Computed values

According to ωB97M-V//r²SCAN+rVV10 with a CCSD(T) cluster correction, the reaction C2H5* → H* + C2H4(g) (β-hydride elimination; the group's β H atom goes to the Si atom that bore the alkyl) at two neighbouring atoms of a step's edge (Si-C2H5 and Si-H) on otherwise hydrogen-covered (0001̄) face of 4H-SiC with bilayer steps (A = 2.62 nm² per surface cell) (remark: not checked against measurements) has an E_act of 3.62 eV and a reverse barrier height with respect to the products in their adsorbed state of 2.63 eV.

At the LAK level, C36 NbZn2 (P63/mmc) (r2SCAN structure) shows a mean Fermi velocity vF of 4.13 ×10⁵ m/s.